First-principles data

LDA predicts that Ga5AlN2Sb4 [C2] (remark: doubtful: it includes the strain energy of another functional's geometry) has a formation energy of -0.23 eV per atom.
r²SCAN-L predicts that W2AlInSe8 [Cm] (remark: doubtful: it includes the strain energy of another functional's geometry) has a formation energy of -0.43 eV per atom.
vdW-DF2 gives hexagonal Mg3La3Pt2Ag [P-62m] (remark: doubtful: it includes the strain energy of another functional's geometry) a formation energy of -0.79 eV per atom.
SevenNet-0 (machine-learned potential) gives trigonal CoAg2CuIn2 [P3m1] a formation energy of 0.15 eV per atom.
LDA predicts that orthorhombic YSeCl [Pmmn] has a formation energy of -2.19 eV per atom.
r²SCAN predicts that Rh4Ni [R-3m] has a formation energy of 0.03 eV per atom.
rev-vdW-DF2 predicts that monoclinic Zr2SnSe6 [C2/m] has a formation energy of -0.98 eV per atom.
SevenNet-0 (machine-learned potential) predicts that hexagonal Hf5Ta [P-62m] (remark: doubtful: it relaxed to a cell whose proportions differ from the given one's by over 8%) has a formation energy of 0.06 eV per atom.
PET-OMat-S (machine-learned potential) predicts that triclinic CoAuInSb [P-1] has a formation energy of -0.02 eV per atom.
LAK predicts that ZrAu5Ag2 [I4/mmm] has a formation energy of -0.22 eV per atom.
r²SCAN predicts that rhombohedral Ti3Nb3Au2 [R32] has a formation energy of -0.31 eV per atom.
MS-PBEl gives tetragonal HfZr2Cu [P4/mmm] a formation energy of -0.11 eV per atom.
PBEsol predicts that MgCd [Pmma] has a formation energy of -0.13 eV per atom. Experiment gives it a formation enthalpy of -16.7 kJ/mol for MgCd (298 K).
r²SCAN predicts that Ir2Pd2CoNi3Si4 [Pmm2] has a formation energy of -0.54 eV per atom.
rev-vdW-DF2 predicts that PdS2Cl6 [P-1] has a formation energy of -0.45 eV per atom.
LAK predicts that rhombohedral Mg3Y2O6 [R3m] (remark: doubtful: it includes the strain energy of another functional's geometry) has a formation energy of -3.23 eV per atom.